Simulation summary

r²SCAN + harmonic transition-state theory predicts that a Ge dangling bond (backed by two Si and one Ge) near the interface of SiO2 on relaxed Si0.5Ge0.5(001) (1.4 Å into the Si0.5Ge0.5 from interface 1, total charge 0, reaction: Ge-H + H2O → Ge-OH + H2) (remark: one path at one site in one model; only H's modes are counted, with one too many at the saddle; no tunnelling; not checked against measurements) has a forward H/D kinetic isotope effect at 125 °C of 2.1, a forward H/D kinetic isotope effect at 400 °C of 1.3, a hydrogen/deuterium rate ratio of the back reaction at 125 °C of 1.0 and a hydrogen/deuterium rate ratio of the back reaction at 400 °C of 1.0.
r²SCAN + harmonic transition-state theory predicts that a regular O atom near the interface of amorphous SiO2 on β-Ga2O3(-201) (1.4 Å into the amorphous SiO2 from interface 1, total charge +1, reaction: among the atoms of O-H, a step that breaks Ga-O and O-H and forms O-H) (remark: one path at one site in one model; a more direct path may be much lower; only H's modes are counted; no tunnelling; not checked against measurements) has a forward H/D kinetic isotope effect at 125 °C of 3.9 and a forward H/D kinetic isotope effect at 400 °C of 2.4.
r²SCAN + harmonic transition-state theory gives a N3≡Ga• dangling bond near the Al2SiO5/GaN(0001) interface (0.9 Å into the GaN from interface 1, the Ga face, (0001), of GaN against Al2SiO5, total charge 0, reaction: Ga-H → bare Ga + H on a nearby anion) (remark: one path at one site in one model; only H's modes are counted; no tunnelling; not checked against measurements) a forward H/D kinetic isotope effect at 125 °C of 1.9 and a forward H/D kinetic isotope effect at 400 °C of 1.7.
r²SCAN + harmonic transition-state theory gives an O vacancy near the interface of SiO2 on Si(001) (5.9 Å into the amorphous SiO2 from interface 1, total charge 0, reaction: Si-Si + HCl → Si-Cl + H-Si) (remark: one path at one site in one model; may include a change elsewhere in the stack; only H's modes are counted; no tunnelling; not checked against measurements) a forward H/D kinetic isotope effect at 125 °C of 2.3, a forward H/D kinetic isotope effect at 400 °C of 1.9, a hydrogen/deuterium rate ratio of the back reaction at 125 °C of 2.5 and a hydrogen/deuterium rate ratio of the back reaction at 400 °C of 1.8.